Simulation summary

We ran PBE on RbCdScN₂ (P4̄m2, #115) and found that its low-frequency dielectric constant is 15.6. We ran LDA on Ga₂PSb (P3m1, #156) (at p = 3 GPa) (remark: without LO-TO splitting) and found that its ω_max(Γ) is 366 cm⁻¹. When CeFeCoGe2 (I-4m2) is calculated with PET-OMat-S (machine-learned potential), the formation enthalpy is -0.53 eV per atom. We ran HSE06@PBE on Sn₂Ge₂Se₃Te (Pm, #6) (uniaxial strain ε = +0.8% along [010]) and found that its computed band gap is 0.69 eV. When VTiCN (Cm, #8) is calculated with PBEsol, the mean atomic volume is 9.1 A^3/atom. When HfZr₃O₈ (Pm, #6) is calculated with MACE-MPA-0+D3(BJ) (machine-learned potential), the lowest q = 0 optical phonon frequency ν_opt (minus sign if imaginary) is 90.38 cm⁻¹. When SnGe2S3 (P3m1) is calculated with PBE, the lowest q = 0 optical phonon frequency ν_opt (minus sign if imaginary) is 53.91 cm⁻¹. We ran r2SCAN on VMoN₂ (P3̄m1, #164) (uniaxial strain ε = +2% along [0001]) and found that its computed band gap is 0.00 eV. We ran PBE on cubic antiperovskite ZnCNi₃ (at the lattice parameters of MgCNi₃) and found that its mean nearest-neighbour distance is 2.068 Å and its average distance from the Zn site to its 12 nearest neighbors is 2.701 Å. When CoAl (cobalt aluminide) (Pm3̄m, #221) (at the lattice parameters of CoSi) is calculated with PBEsol (remark: without LO-TO splitting), the ω_max(Γ) is 388 cm⁻¹. When ZnInAlO₄ (Imma, #74) is calculated with r2SCAN, the maximum first-shell bond length around indium is 2.162 Å. We ran PBEsol on In₂GaAlO₆ (P6̄m2, #187) and found that its Voigt–Reuss–Hill shear modulus is 82.79 GPa, its Hill-averaged Young's modulus is 217.1 GPa, its single-crystal elastic constant C11 is 287.7 GPa, its single-crystal elastic constant C12 is 152.8 GPa and its single-crystal elastic constant C13 is 136.0 GPa. When SiGe₇ (Cm, #8) (biaxially strained by +2% in the (010) plane, cell otherwise fixed) is calculated with GFN1-xTB (tight binding), the near-Fermi-level density of states (DOS, window half-width ≈ 0.2 eV) is 0.040 states/eV per atom, the strain energy per atom is 9.320 meV per atom and the average in-plane normal stress (+ tensile, − compressive) is 2.949 GPa. We ran HSE06 on Ti₃AlN (Pm3̄m, #221) (uniaxial strain ε = -3% along [110]) and found that its computed band gap is 0.00 eV. When In₄GaPSb₄ (Cm, #8) is calculated with MACE-MPA-0 (machine-learned potential), the lowest q = 0 optical phonon frequency ν_opt (minus sign if imaginary) is 40.57 cm⁻¹. When cubic BaNbO₃ is calculated with SCAN, the near-Fermi-level density of states (DOS, window half-width ≈ 0.2 eV) is 0.261 states/eV per atom. We ran HSE06@PBE on a sheet of Si3C5 (+1.6% biaxial strain in its plane) (remark: doubtful) and found that its electron affinity χ is 3.70 eV. When Li₂AuSn (F4̄3m, #216) (at the lattice parameters of Li₂AuGe) is calculated with PBEsol+D3(BJ), the near-Fermi-level density of states (DOS, window half-width ≈ 0.2 eV) is 0.211 states/eV per atom and the mean carrier speed at the Fermi energy is 11.71 10⁵ m/s. We ran rev-vdW-DF2 on B2 HfCo and found that its magnetic moment per atom is 0.20 μ_B/atom. We ran PET-MAD-S 1.6+D3(BJ) (machine-learned potential) on Al₄P₃As (Pm, #6) (remark: without LO-TO splitting) and found that its ω_max(Γ) is 437 cm⁻¹. We ran PBEsol on InGa₂N₃ (Cm, #8) (biaxially strained by -3% in the (001) plane) and found that its electron effective mass is 0.11 m₀. When TaNbIn₂Se₄ (P6̄m2, #187) (at p = 1.5 GPa) is calculated with PBEsol, the a-axis length is 3.363 Å, the cell parameter along the c axis is 36.50 Å, the volumetric mass density is 7.609 g/cm^3, the mean nearest-neighbour distance is 2.643 Å, the minimum first-shell distance around In is 2.871 Å and the maximum first-shell bond length around indium is 2.906 Å. We ran PBEsol on CoRhNiAl₃ (P3m1, #156) (at the lattice parameters of IrRhNiAl₃) and found that its magnetic moment per atom is 0.13 μ_B/atom. When an isolated sheet of TiVSnS₆ (+2% in-plane biaxial strain) is calculated with PBEsol, the electron work function is 5.90 eV. We ran PBEsol on cubic perovskite calcium hafnate (Pm3̄m, #221) (at p = 9 GPa) and found that its a-axis length is 4.001 Å, its volumetric mass density is 6.912 g/cm^3, its mean nearest-neighbour distance is 2.166 Å, its minimum first-shell distance around O is 2.000 Å, its maximum first-shell bond length around oxygen is 2.000 Å and its volumetric change is -4.465 %. When In₆P₄SbAs (C2, #5) is calculated with PBE, the minimum first-shell distance around P is 2.588 Å and the maximum first-shell bond length around phosphorus is 2.619 Å. When Nb (niobium) (at p = 4 GPa) is calculated with WC, the near-Fermi-level density of states (DOS, window half-width ≈ 0.2 eV) is 1.446 states/eV per atom and the mean carrier speed at the Fermi energy is 5.850 10⁵ m/s. We ran PBEsol on Sc₅InN₆ (C2/m, #12) (biaxially strained by -0.5% in the (100) plane) and found that its a-axis length is 10.54 Å, its b lattice parameter is 3.171 Å, its cell parameter along the c axis is 8.958 Å, its volumetric mass density is 5.193 g/cm^3, its mean nearest-neighbour distance is 2.207 Å and its minimum first-shell distance around Sc is 2.178 Å. We ran PBEsol on NaH2As3O9 (P-1) (+1% biaxial strain in the (001) plane, other dimensions held) and found that its strain energy per atom is 0.536 meV per atom and its average in-plane normal stress (+ tensile, − compressive) is 1.132 GPa. When TaW₆Mo (R3̄m, #166) (+4.5% shear, axes [0001] and [11̄00]) is calculated with PBEsol, the near-Fermi-level density of states (DOS, window half-width ≈ 0.2 eV) is 0.400 states/eV per atom, the strain energy per atom is 15.41 meV per atom and the shear stress τ is 6.933 GPa. When TiMoN (I4̄m2, #119) (biaxially strained by -1.6% in the (001) plane) is calculated with LDA, the near-Fermi-level density of states (DOS, window half-width ≈ 0.2 eV) is 0.501 states/eV per atom. Experiment gives unstrained MnSe (Fm-3m) a density of 5.55 g/cm³ (288 K). Experiment gives unstrained MnSe (NiAs type, P63/mmc) a = 3.87, c = 6.3 Å (powder, 4.2 K, neutron diffraction). We ran PBE on NiAs-type manganese selenide (biaxially strained by +2% in the (0001) plane) and found that its a-axis length is 3.860 Å, its cell parameter along the c axis is 6.069 Å, its volumetric mass density is 5.680 g/cm^3, its mean nearest-neighbour distance is 2.696 Å, its minimum first-shell distance around Se is 2.696 Å and its maximum first-shell bond length around selenium is 2.696 Å.